hybrid DFT (HSE06) gives Mn3Pb [Pm-3m] (remark: not the ground state) a magnetic moment of 3.38 μB/atom.